Computed values

Q: What does HSE06 on r2SCAN geometries give for an O atom (bonded to 1 In and 2 Zn; 2.31 Å from the defect) at an O vacancy (charge +2; the missing O was bonded to 1 In and 1 Ga; nearest metals In at 2.4 Å, Ga at 2.5 Å, In at 3.0 Å, Ga at 3.3 Å and Zn at 3.3 Å) in low-density amorphous InGaZnO4 (4.75 g/cm³) (remark: such values missed their lab check; a learned potential made the glass; includes a lasting rearrangement of the glass)?
A: The nuclear quadrupole coupling constant C_Q of ¹⁷O is 4.76 MHz.